First-principles data

Fm-3m NaCl(100)/I4/mmm Bi2O2Se(112), fit 2
functional: r2SCAN+rVV10
interface separation energy: 0.321 J/m^2
shortest interatomic distance across the interface: 2.41 angstrom
interfacial dipole energy: 0.255 eV

Fe5Co4B2 (space group #141)
functional: DFT (r2SCAN)
ρ_calc: 7.91 g/cm³
E_compound − E_competing phases: 34 meV atom⁻¹
atomisation energy per atom: 5.17 eV per atom
Fermi-level density of states: 0.39 per eV per atom